DFT results

ScAs3S6 [P21/m], Cl substituting for S (site 2 of 6), 1 in 24; MACE-MPA-0+D3(BJ) (machine-learned potential); energy of substitution: -0.4 eV
wurtzite GaAs, substitutional Hg on the Ga site, 1 in 18; PBEsol+D3(BJ) (remark: doubtful: it includes the strain energy of another functional's geometry); energy of substitution: 1.5 eV
Ga5AlP5As [P3m1], Sn substituting for P (site 1 of 5), 1 in 15; r²SCAN+D3(BJ)-ATM; energy of substitution: 2.3 eV
ordered AlP0.125As0.625Sb0.25 [Cm, monoclinic], substitutional Zn on the Al site (site 3 of 8), 1 in 24; rSCAN (remark: doubtful: it includes the strain energy of another functional's geometry); energy of substitution: 1.1 eV
NbIr intermetallic [P4/mmm, tetragonal], substitutional Y on the Ir site, 1 in 16; MACE-MPA-0 (machine-learned potential); energy of substitution: 2.8 eV
Al2Se3 [I41md], Zn substituting for Al, 1 in 16; PET-OMat-S (machine-learned potential); energy of substitution: 1.1 eV
LaSc3Zn4 intermetallic [P4/mmm, tetragonal], substitutional Mg on the Sc site (site 2 of 3), 1 in 12; PET-OMat-S (machine-learned potential); energy of substitution: 0.1 eV
W, Pt on a lattice site, 1 in 32; r2SCAN (remark: doubtful); energy of substitution: 1.0 eV
NbZr5CN5 [P4/mmm, tetragonal], substitutional Sb on the Nb site, 1 in 4; MACE-MPA-0 (machine-learned potential); energy of substitution: 4.8 eV
CaGe2O5 [Pbam, orthorhombic], substitutional Sn on the Ca site, 1 in 4; MACE-MPA-0 (machine-learned potential); energy of substitution: 5.0 eV
CrO2F2 [P21/c], Se substituting for O (site 1 of 2), 1 in 16; r2SCAN (remark: doubtful: it includes the strain energy of another functional's geometry); energy of substitution: 2.3 eV
Ga3Al2As3Sb2 [Cm], Se substituting for As (next to 1 Al and 3 Ga), 1 in 9; HSE06 (remark: doubtful: it includes the strain energy of another functional's geometry); energy of substitution: 0.7 eV
magnesium palladium antimonide Mg3Pd4Sb [R-3m, rhombohedral], substitutional As on the Sb site, 1 in 4; PET-MAD-S 1.6 (machine-learned potential); energy of substitution: 0.4 eV
Ti2Pd3In intermetallic [P-3m1, trigonal], substitutional Zn on the Pd site (next to 1 In, 6 Pd and 7 Ti), 1 in 18; r2SCAN; energy of substitution: 0.4 eV
LaAg2Al2 [Cmme], Au substituting for Ag (4-fold site), 1 in 12; HSE06; energy of substitution: -1.0 eV
ordered SnS1.2Se0.8 [Cm, monoclinic], substitutional Ga on the Sn site (next to 6 S), 1 in 10; LDA; energy of substitution: 0.3 eV
ferroelectric LiTaO3 [R3c], Sc substituting for Li, 1 in 8; PET-OMat-S (machine-learned potential); energy of substitution: -0.5 eV
Nb2V2C3 [R3m], W substituting for Nb (6-fold site), 1 in 8; mBEEF (remark: doubtful: it includes the strain energy of another functional's geometry); energy of substitution: 1.3 eV
calcium tin oxide Ca2SnO4 [Imma, orthorhombic], substitutional Pb on the Sn site, 1 in 4; WC (remark: doubtful: it includes the strain energy of another functional's geometry); energy of substitution: 2.4 eV
SrPtCu4 intermetallic [P-6m2, hexagonal], substitutional Na on the Sr site, 1 in 6; PET-OMat-S (machine-learned potential); energy of substitution: 1.1 eV
TiHf2TaSe8 [P2/m], Bi substituting for Hf (site 1 of 2), 1 in 4; LDA (remark: doubtful: it includes the strain energy of another functional's geometry); energy of substitution: 4.5 eV
ordered Zr0.125Ti0.875N [Cmmm, orthorhombic], substitutional S on the N site (site 1 of 3), 1 in 16; r2SCAN; energy of substitution: 2.4 eV
calcium rhodium hydride Ca4Rh3H12 [Im-3m, cubic], substitutional O on the H site (1-fold site), 1 in 24; r2SCAN (remark: doubtful); energy of substitution: -3.8 eV
palladium platinum germanide Pd3PtGe2 [C2/c, monoclinic], substitutional Bi on the Ge site, 1 in 8; PBEsol; energy of substitution: 1.1 eV
wurtzite ZnS, substitutional Zr on the Zn site, 1 in 18; PBEsol; energy of substitution: 1.2 eV
Pd2NiAg3Sn2 intermetallic [Pm, monoclinic], substitutional Pt on the Pd site (site 2 of 2), 1 in 8; PBEsol; energy of substitution: 0.2 eV
rubidium potassium mercury phosphide Rb2K2HgP2 [R-3m, rhombohedral], substitutional Sb on the P site, 1 in 8; PBEsol; energy of substitution: -0.1 eV
L12 Co3V, substitutional Ag on the Co site, 1 in 24; HSE06; energy of substitution: 2.0 eV
ordered NbAs0.25P0.75 [Pmm2, orthorhombic], substitutional Ti on the Nb site (site 1 of 6), 1 in 16; PBEsol; energy of substitution: 0.0 eV
ordered Hf0.5Ti0.5Te2 [P2/m, monoclinic], substitutional Lu on the Hf site, 1 in 4; MACE-MPA-0 (machine-learned potential) (remark: doubtful: it includes the strain energy of another functional's geometry); energy of substitution: -0.4 eV
CdHg2Zn2Te5 [P1], Al substituting for Zn (site 2 of 2), 1 in 6; TM (remark: doubtful: it includes the strain energy of another functional's geometry); energy of substitution: 0.8 eV
PtPdCuSn intermetallic [I-4m2, tetragonal], substitutional Co on the Pt site, 1 in 8; PBEsol (remark: doubtful); energy of substitution: 0.9 eV